bare TiN(100), reaction [C4H9S]* + CCTBA → [C4H9S]Co2(CO)5(C6H10)* + CO (CCTBA = dicobalt hexacarbonyl tert-butylacetylene) at a full inhibitor layer of butanethiol (bound by BuSH → C4H9S* + ½ H2; 5.6 per nm²), 1.78 nm² cell, gas at 10 Pa | transition-state theory on rev-vdW-DF2//r2SCAN+rVV10 (remark: not checked against measurements; from a constrained structure, not a true saddle; its electronic state is in doubt; the final products' energy is unknown; the reference layer relaxed to a lower form; with estimated vibrations) | lg(r_net / s⁻¹) per site, competing pathways excluded, T = 150 °C: -75.6 | lg(r_net / s⁻¹) per site, competing pathways excluded, T = 250 °C: -61.6 | lg(r_net / s⁻¹) per site, competing pathways excluded, T = 350 °C: -52.0
β-Si₃N₄(0001) functionalized with Si-H (6.0 nm⁻²) and NH (6.0 nm⁻²), reaction N-H* + HfCp(NMe2)3 → N-Hf(C5H5)(NMe2)2* + HNMe2 (HfCp(NMe2)3 = (cyclopentadienyl)tris(dimethylamido)hafnium), lateral cell area 1.50 nm², under 10 Pa of gas | transition-state theory on optB88-vdW//r2SCAN+rVV10 (remark: r2SCAN+rVV10 missed its lab check on sticking probabilities) | lg(r_net / s⁻¹) per site, competing pathways excluded, T = 150 °C: -15.0 | lg(r_net / s⁻¹) per site, competing pathways excluded, T = 250 °C: -13.2 | lg(r_net / s⁻¹) per site, competing pathways excluded, T = 350 °C: -11.9 | lg(r_net / s⁻¹) per site, competing pathways excluded, T = 450 °C: -11.0
clean distorted cubic-phase TaN(100), reaction MoO2Cl2 → MoO2Cl* + Cl* at a full inhibitor layer of bis(dimethylamino)dimethylsilane (bound by SiMe2(NMe2)2 → SiC4H12N* + C2H6N*; 1.3 per nm²), lateral cell area 1.54 nm², under 10 Pa of gas | transition-state theory on optB88-vdW//r2SCAN+rVV10 (remark: not checked against measurements; from a constrained structure, not a true saddle; its electronic state is in doubt; the ideal slab's distortion is peculiar to this cell; with estimated vibrations) | lg(r_net / s⁻¹) per site, competing pathways excluded, T = 250 °C: 4.2 | lg(r_net / s⁻¹) per site, competing pathways excluded, T = 400 °C: 4.2 | lg(r_net / s⁻¹) per site, competing pathways excluded, T = 550 °C: 4.1
clean Cu(111), reaction [C4H9S]* + Ru(PhEt)(Et-chd) → [C4H9S]Ru(PhEt)* + Et-chd (Ru(PhEt)(Et-chd) = (1-ethyl-1,4-cyclohexadiene)(ethylbenzene)ruthenium) at a full inhibitor layer of butanethiol (bound by BuSH → C4H9S* + ½ H2; 6.1 per nm²), lateral cell area 1.48 nm², under 10 Pa of gas | transition-state theory on optB88-vdW//r2SCAN+rVV10 (remark: not checked against measurements; from a constrained structure, not a true saddle; its electronic state is in doubt; the final products' energy is unknown; with estimated vibrations) | lg(r_net / s⁻¹) per site, competing pathways excluded, T = 150 °C: -82.8 | lg(r_net / s⁻¹) per site, competing pathways excluded, T = 250 °C: -66.9 | lg(r_net / s⁻¹) per site, competing pathways excluded, T = 350 °C: -56.0
methylated amorphous SiO₂ with 2.8 × 10¹⁴ Si-CH₃/cm² and 1.4 × 10¹⁴ OH/cm² (SiOCH model), reaction O-[C3H9Si]* + AlHMe2 → O-AlHMe* + [C3H9Si]Me (AlHMe2 = hydridodimethylaluminium) at a full inhibitor layer of (dimethylamino)trimethylsilane (bound by SiMe3(NMe2) + H* → SiC3H9* + C2H7N; 0.7 per nm²), lateral cell area 1.45 nm², under 10 Pa of gas | transition-state theory on HSE06-D3(BJ)//r2SCAN+rVV10 (remark: not checked against measurements; one patch of a glass that a learned potential made; the slab may have a lower form; with estimated vibrations) | lg(r_net / s⁻¹) per site, competing pathways excluded, T = 150 °C: -9.9 | lg(r_net / s⁻¹) per site, competing pathways excluded, T = 250 °C: -8.5 | lg(r_net / s⁻¹) per site, competing pathways excluded, T = 350 °C: -7.5
bare Ru(0001), reaction Hf(NMe2)4 → C8H23HfN4* + H* (by C-H scission; Hf(NMe2)4 = tetrakis(dimethylamido)hafnium) at a full inhibitor layer of 1,3-diisopropylimidazol-2-ylidene (bound by IiPr → C9H15N2* + ½ H2; 1.9 per nm²), 1.57 nm² cell, gas at 10 Pa | transition-state theory on rev-vdW-DF2//r2SCAN+rVV10 (remark: not checked against measurements; a product has no bond to the surface, and might desorb; assumes that the H is carried off; with estimated vibrations) | lg(r_net / s⁻¹) per site, competing pathways excluded, T = 150 °C: -14.7 | lg(r_net / s⁻¹) per site, competing pathways excluded, T = 250 °C: -13.2 | lg(r_net / s⁻¹) per site, competing pathways excluded, T = 350 °C: -12.1
clean W(110), reaction [C4H9S]* + WCl5 → Cl* + [C4H9S]WCl4 at a full inhibitor layer of butanethiol (bound by BuSH → C4H9S* + ½ H2; 6.1 per nm²), lateral cell area 1.48 nm², under 10 Pa of gas | transition-state theory on rev-vdW-DF2//r2SCAN+rVV10 (remark: not checked against measurements; a higher saddle may lie on the way; an inhibitor lifts off the surface, over an unknown barrier; from a constrained structure, not a true saddle; includes a rearrangement of the surface; the adsorbed precursor is ionized, so this holds only at about one per cell; the separated products may be too high; the top may be a constrained point on the way into the layer; with estimated vibrations) | lg(r_net / s⁻¹) per site, competing pathways excluded, T = 250 °C: -18.4 | lg(r_net / s⁻¹) per site, competing pathways excluded, T = 400 °C: -14.5 | lg(r_net / s⁻¹) per site, competing pathways excluded, T = 550 °C: -11.9
wurtzite CoO(0001) with 5.7 bridging OH per nm² (a model of cobalt's native oxide), reaction O-H* + MoO2Cl2 → O-MoO2Cl* + HCl at a full inhibitor layer of 3-hexyne (bound by hexyne + H* → C6H11*; 2.8 per nm²), 1.40 nm² cell, gas at 10 Pa | transition-state theory on optB88-vdW//r2SCAN+rVV10 (remark: not checked against measurements; a higher saddle may lie on the way; an unconfirmed saddle; the separated products may be too high; this method nearly closes the oxide's gap; with estimated vibrations) | lg(r_net / s⁻¹) per site, competing pathways excluded, T = 250 °C: -7.2 | lg(r_net / s⁻¹) per site, competing pathways excluded, T = 400 °C: -5.7 | lg(r_net / s⁻¹) per site, competing pathways excluded, T = 550 °C: -4.8